Relaxed structures from a DFT study of the reaction SiH* → H* + Si* on Si-terminated Mo3Si(110) precovered with 5.9 O per nm²

They can include metastable forms and reference structures, such as a clean host or a free molecule. Learned potentials proposed many of the starting structures, and made any amorphous part.

A slab (Mo48O8Si24), relaxed in rev-vdW-DF2 with the first 32 atoms held:
80
Lattice="11.9807 0 0 -3.9936 11.2955 0 0 0 22.5" pbc="T T F"
Si 5.99 0 6
Si 9.984 1.412 6
Si 1.997 2.824 6
Si 5.99 4.236 6
Si -1.997 5.648 6
Si 1.997 7.06 6
Si 5.99 8.472 6
Si -1.997 9.884 6
Mo 0.499 0.706 6.865
Mo 3.494 0.706 6.865
Mo -0.499 3.53 6.865
Mo 8.486 3.53 6.865
Mo 4.493 6.354 6.865
Mo 7.488 6.354 6.865
Mo 0.499 9.178 6.865
Mo 3.494 9.178 6.865
Mo 7.987 0.706 7.729
Mo 5.99 2.118 7.729
Mo 3.994 3.53 7.729
Mo 1.997 4.942 7.729
Mo 0 6.354 7.729
Mo -1.997 7.766 7.729
Mo 7.987 9.178 7.729
Mo 5.99 10.589 7.729
Mo 1.498 2.118 8.594
Mo 10.483 2.118 8.594
Mo 6.489 4.942 8.594
Mo 9.485 4.942 8.594
Mo 2.496 7.766 8.594
Mo 5.491 7.766 8.594
Mo -1.498 10.589 8.594
Mo 1.498 10.589 8.594
Si 7.998 2.824 9.431
Si 3.988 5.64 9.444
Si 3.989 1.397 9.451
Si 0.011 4.239 9.452
Si 7.989 7.066 9.453
Si 0.01 8.495 9.483
Si 3.976 9.864 9.47
Si 7.985 11.278 9.455
Mo 9.448 0.621 10.315
Mo 6.532 0.762 10.325
Mo 5.455 3.461 10.287
Mo 2.562 3.575 10.332
Mo -1.433 6.412 10.298
Mo -2.517 9.102 10.324
Mo 6.544 9.224 10.321
Mo 1.47 6.276 10.371
Mo 1.896 0.743 11.142
Mo 7.957 4.99 11.139
Mo 5.934 6.329 11.149
Mo -0.096 2.146 11.153
Mo 9.953 3.606 11.161
Mo 3.942 7.752 11.167
Mo 1.929 9.222 11.179
Mo -0.038 10.69 11.225
Mo 4.35 2.12 12.106
Mo 7.477 2.244 12.065
Mo 4.471 10.547 12.142
Mo 3.53 4.835 12.222
Mo 0.459 4.947 12.198
Mo 8.46 7.775 12.204
Mo -0.548 7.883 12.161
Mo 7.443 10.634 12.191
Si 9.835 1.518 12.691
Si 1.788 2.792 12.721
Si 5.983 4.224 12.698
Si 9.873 5.7 12.694
Si 5.859 8.416 12.687
Si -2.094 10.033 12.708
Si 6.187 0.142 12.79
Si 2.161 7.102 12.774
O 4.561 0.243 13.194
O 1.212 8.376 13.233
O -0.696 6.099 13.536
O 10.006 0.067 13.56
O 3.19 3.122 13.601
O 2.071 5.67 13.607
O -1.984 8.596 13.584
O 7.226 8.848 13.569
